Simulation summary

At the DD-PBE0 on HSE06 geometries level, Mn on Ga's site next to P on N's site in wurtzite GaN in P63mc (charge +2, spin 1, about C3v symmetry, nucleus: Mn with 3 N at 1.80 Å and 1 P at 2.16 Å, part of the defect and with the most spin) (remark: transition-metal guests' couplings missed their lab check; the orbital term is left out, and may be large) shows an isotropic part of the manganese-55 hyperfine interaction of -60.5 MHz and a ⁵⁵Mn dipolar HFC constant (A∥ − A_iso)/2 of 41.5 MHz.